Simulation summary

one Pt atom on a suspended graphene membrane with two adjacent carbon atoms missing by HSE06+rVV10 on r2SCAN+rVV10 geometries (remark: the same calculation in r2SCAN+rVV10 missed its lab check) -> binding energy at the most stable site, relative to the free atom (positive = bound) 7.47 eV, relative energy of the permeation transition state (reference: isolated atom) -7.39 eV, energy relative to an adatom on the pristine sheet at its deepest site -5.87 eV, energy at the through-sheet saddle point with respect to an adatom on the defect-free sheet -5.79 eV
one Nb atom on a substrate-free 1T-PtSe2 single layer with an isolated Se vacancy in the upper atomic plane of Se by r2SCAN+rVV10 (remark: this method missed its lab check; a lower state that displaces an atom of the sheet isn't counted) -> binding energy at the most stable site, relative to the free atom (positive = bound) 6.42 eV, formation energy at the most stable site, referenced to bulk Nb 0.35 eV